BEEF-vdW on rescaled rev-vdW-DF2 geometries run on Sc-terminated ScSi(010) with one Si atom 0.4 Å below the surface replaced by F, axes c < a < b, F relaxes off the site (remark: the same calculation in rev-vdW-DF2 missed its lab check on pure metals; run without spin, though it may be magnetic) finished: substitution energy (F taken from gaseous HF minus ½ H2, Si returned to solid Si) = -0.92 eV, segregation energy (from the like site 5.4 Å deep, negative if this site is favored) = -1.24 eV
BEEF-vdW on rescaled rev-vdW-DF2 geometries run on Cl in place of one Rh atom 1.2 Å below the Rh(110) surface, Cl relaxes off the site (remark: the same calculation in rev-vdW-DF2 missed its lab check on pure metals) finished: substitution energy (Cl taken from gaseous HCl minus ½ H2, Rh returned to solid Rh) = 0.00 eV, segregation energy (from the like site 5.2 Å deep, negative if this site is favored) = -3.39 eV
r²SCAN+rVV10 on rescaled rev-vdW-DF2 geometries run on substitutional Br atom in the top layer of Nb(110), bromine relaxes away from the ideal site (remark: the same calculation in rev-vdW-DF2 missed its lab check on pure metals; metastable, as the impurity lies lower away from the site) finished: substitution energy (Br taken from gaseous HBr minus ½ H2, Nb returned to solid Nb) = -1.66 eV, segregation energy (from the like site 4.6 Å deep, negative if this site is favored) = -3.23 eV
PBEsol on r²SCAN geometries run on Mo substituted at the Ta position in non-crystalline Ru37Ta37N26, averaged over the different sites (remark: not checked against measurements; a learned potential made the glass; only 2 sites gave a value) finished: substitution energy (against bulk Mo and bulk Ta) = 1.08 eV
r²SCAN+rVV10 on rescaled rev-vdW-DF2 geometries run on Br in place of one Si atom 3.2 Å below the Si-terminated Mo3Si(110) surface (remark: the same calculation in rev-vdW-DF2 missed its lab check on pure metals) finished: substitution energy (Br taken from gaseous HBr minus ½ H2, Si returned to solid Si) = 5.67 eV
rev-vdW-DF2 run on substitutional N on the Rh site 0.8 Å below the Si-terminated (011) surface of MnP-type RhSi, cell edges b₀ < a₀ < c₀, N sits off the site in the optimized structure (remark: this method missed its lab check on pure metals) finished: substitution energy (N taken from gaseous NH3 minus 3/2 H2, Rh returned to solid Rh) = 2.97 eV, segregation energy (from the like site 3.3 Å deep, negative if this site is favored) = -0.21 eV
RPBE on rescaled rev-vdW-DF2 geometries run on N_Al in Al3Ti(110) (Al termination, depth 1.1 Å), nitrogen relaxes away from the ideal site (remark: the same calculation in rev-vdW-DF2 missed its lab check on pure metals; metastable, as a structure with a displaced host atom lies lower) finished: substitution energy (N taken from gaseous NH3 minus 3/2 H2, Al returned to solid Al) = 1.79 eV, segregation energy (from the like site 4.0 Å deep, negative if this site is favored) = 0.24 eV
r²SCAN+rVV10 on rescaled rev-vdW-DF2 geometries run on one Sb solute atom at a substitutional site 4.0 Å under the FM Co(0001) surface (remark: the same calculation in rev-vdW-DF2 missed its lab check on pure metals) finished: substitution energy (Sb taken from gaseous SbH3 minus 3/2 H2, Co returned to ferromagnetic solid Co) = -0.41 eV
r²SCAN+rVV10 on rescaled rev-vdW-DF2 geometries run on substitutional S at the Si site 0.6 Å below the Co/Si-terminated CoSi(100) surface, sulfur relaxes away from the ideal site (remark: the same calculation in rev-vdW-DF2 missed its lab check on pure metals; the slab may have a lower magnetic state; the clean slab may be magnetic) finished: substitution energy (S taken from gaseous H2S minus H2, Si returned to solid Si) = 0.43 eV
rev-vdW-DF2 run on Hf_Al in RuAl(100) (Al termination, depth 5.8 Å) (remark: this method missed its lab check on pure metals) finished: substitution energy (Hf taken from solid Hf, Al returned to solid Al) = -0.45 eV
RPBE on rescaled rev-vdW-DF2 geometries run on W in place of one Ti atom 1.3 Å below the Al-terminated γ-TiAl(110) surface, indices of the four-atom cell (remark: the same calculation in rev-vdW-DF2 missed its lab check on pure metals) finished: substitution energy (W taken from solid W, Ti returned to solid Ti) = 0.68 eV, segregation energy (from the like site 4.2 Å deep, negative if this site is favored) = 0.02 eV
r²SCAN+rVV10 on rescaled rev-vdW-DF2 geometries run on Ir substituting for one Cu atom at a depth of 4.1 Å in Cu(111) (remark: the same calculation in rev-vdW-DF2 missed its lab check on pure metals) finished: substitution energy (Ir taken from solid Ir, Cu returned to solid Cu) = 0.17 eV
BEEF-vdW on rescaled rev-vdW-DF2 geometries run on substitutional As at a top-layer Si site of the Si-terminated TaSi2(10-12) surface (remark: the same calculation in rev-vdW-DF2 missed its lab check on pure metals) finished: substitution energy (As taken from gaseous AsH3 minus 3/2 H2, Si returned to solid Si) = -1.43 eV, segregation energy (from the like site 4.2 Å deep, negative if this site is favored) = -1.31 eV
r²SCAN+rVV10 on rescaled rev-vdW-DF2 geometries run on single Mg-for-W substitution 5.1 Å under the terminating Si plane of tetragonal WSi2(112) (remark: the same calculation in rev-vdW-DF2 missed its lab check on pure metals) finished: substitution energy (Mg taken from solid Mg, W returned to solid W) = 2.50 eV
r²SCAN+rVV10 on rescaled rev-vdW-DF2 geometries run on I in place of one W atom 3.1 Å below the W(100) surface (remark: the same calculation in rev-vdW-DF2 missed its lab check on pure metals) finished: substitution energy (I taken from gaseous HI minus ½ H2, W returned to solid W) = 5.16 eV, segregation energy (from the like site 4.6 Å deep, negative if this site is favored) = -0.62 eV
RPBE on rescaled rev-vdW-DF2 geometries run on Ti in place of one Si atom 2.8 Å below the Si/Ti-terminated C54-TiSi2(131) surface, axes chosen so that a < b < c (remark: the same calculation in rev-vdW-DF2 missed its lab check on pure metals) finished: substitution energy (Ti taken from solid Ti, Si returned to solid Si) = 0.55 eV, segregation energy (from the like site 4.6 Å deep, negative if this site is favored) = -0.29 eV
rev-vdW-DF2 run on C_Si in CoSi2(111) (Si termination, depth 1.5 Å) (remark: this method missed its lab check on pure metals; the thin clean slab is slightly more stable with its upper planes slid; a whole plane shifted sideways, so it may depend on the slab's size) finished: substitution energy (C taken from gaseous CH4 minus 2 H2, Si returned to solid Si) = 3.98 eV
BEEF-vdW on rescaled rev-vdW-DF2 geometries run on substitutional Ni at a top-layer Si site of the Si-terminated PtSi(011) surface, cell edges b₀ < a₀ < c₀, Ni sits off the site in the optimized structure (remark: the same calculation in rev-vdW-DF2 missed its lab check on pure metals) finished: substitution energy (Ni taken from ferromagnetic solid Ni, Si returned to solid Si) = 0.38 eV, segregation energy (from the like site 5.1 Å deep, negative if this site is favored) = -0.43 eV
r²SCAN+rVV10 on rescaled rev-vdW-DF2 geometries run on Mo substituting for one Si atom 2.1 Å beneath the Ru/Si-terminated (110) surface of CsCl-type RuSi (remark: the same calculation in rev-vdW-DF2 missed its lab check on pure metals) finished: substitution energy (Mo taken from solid Mo, Si returned to solid Si) = 1.70 eV, segregation energy (from the like site 4.2 Å deep, negative if this site is favored) = -0.60 eV
BEEF-vdW on rescaled rev-vdW-DF2 geometries run on P in place of one N atom in the top plane of the N-terminated ε-TaN(10-11) surface (remark: the same calculation in rev-vdW-DF2 missed its lab check on pure metals) finished: substitution energy (P taken from gaseous PH3 minus 3/2 H2, N returned to gaseous NH3 minus 3/2 H2) = -0.14 eV, segregation energy (from the like site 4.8 Å deep, negative if this site is favored) = -3.01 eV
DFT-r2SCAN run on Ag substituted at the Ta position in non-crystalline Ta36Si14N50, averaged over the different sites (remark: not checked against measurements; a learned potential made the glass; only 1 site gave a value) finished: substitution energy (against bulk Ag and bulk Ta) = 2.58 eV
rev-vdW-DF2 run on θ-CuAl2(001) slab with one Ir atom substituted at the Cu site 3.5 Å below its Al-terminated surface (remark: this method missed its lab check on pure metals) finished: substitution energy (Ir taken from solid Ir, Cu returned to solid Cu) = -1.71 eV
rev-vdW-DF2 run on I in place of one Si atom in the top plane of the Ni/Si-terminated NiSi(111) surface, axes b < a < c, I relaxes off the site (remark: this method missed its lab check on pure metals) finished: substitution energy (I taken from gaseous HI minus ½ H2, Si returned to solid Si) = -0.57 eV, segregation energy (from the like site 4.9 Å deep, negative if this site is favored) = -3.84 eV
RPBE on rescaled rev-vdW-DF2 geometries run on Mn in place of one Ru atom 2.1 Å below the Ru(0001) surface (remark: the same calculation in rev-vdW-DF2 missed its lab check on pure metals) finished: substitution energy (Mn taken from a free Mn atom, Ru returned to solid Ru) = -3.40 eV, segregation energy (from the like site 4.2 Å deep, negative if this site is favored) = -0.21 eV
PBEsol on r²SCAN geometries run on Ir substituted at the Ru position in non-crystalline Ru72B28, averaged over the different sites (remark: not checked against measurements; a learned potential made the glass) finished: substitution energy (against bulk Ir and bulk Ru) = -0.09 eV
BEEF-vdW on rescaled rev-vdW-DF2 geometries run on Ti substituting for one Al atom at a depth of 4.7 Å in Al(111) (remark: the same calculation in rev-vdW-DF2 missed its lab check on pure metals) finished: substitution energy (Ti taken from solid Ti, Al returned to solid Al) = -1.26 eV
RPBE on rescaled rev-vdW-DF2 geometries run on substitutional C at the Co site 0.2 Å below the Al/Co-terminated CoAl(110) surface, carbon relaxes away from the ideal site (remark: the same calculation in rev-vdW-DF2 missed its lab check on pure metals) finished: substitution energy (C taken from gaseous CH4 minus 2 H2, Co returned to ferromagnetic solid Co) = 3.60 eV, segregation energy (from the like site 4.1 Å deep, negative if this site is favored) = -1.94 eV
r²SCAN+rVV10 on rescaled rev-vdW-DF2 geometries run on Zn_Si in IrSi(011) (Si termination, depth 4.5 Å), crystal axes b, a, c in order of increasing length (remark: the same calculation in rev-vdW-DF2 missed its lab check on pure metals) finished: substitution energy (Zn taken from solid Zn, Si returned to solid Si) = 1.76 eV
RPBE on rescaled rev-vdW-DF2 geometries run on substitutional Mo atom in the top layer of Ti(0001) (remark: the same calculation in rev-vdW-DF2 missed its lab check on pure metals; magnetic, but relaxed without spin) finished: substitution energy (Mo taken from solid Mo, Ti returned to solid Ti) = 0.22 eV
PBEsol on r²SCAN geometries run on Rh substituted at the Ni position in non-crystalline Ni50Zr50, averaged over the different sites (remark: not checked against measurements; a learned potential made the glass; only 2 sites gave a value) finished: substitution energy (against bulk Rh and bulk Ni) = -0.62 eV
r²SCAN+rVV10 on rescaled rev-vdW-DF2 geometries run on Ga in place of one Mo atom 4.6 Å below the Si-terminated hexagonal MoSi2(10-11) surface (remark: the same calculation in rev-vdW-DF2 missed its lab check on pure metals) finished: substitution energy (Ga taken from gaseous GaH3 minus 3/2 H2, Mo returned to solid Mo) = 2.63 eV
rev-vdW-DF2 run on Ni in place of one Al atom 4.0 Å below the Al-terminated Al3Ta(110) surface (remark: this method missed its lab check on pure metals) finished: substitution energy (Ni taken from ferromagnetic solid Ni, Al returned to solid Al) = 0.62 eV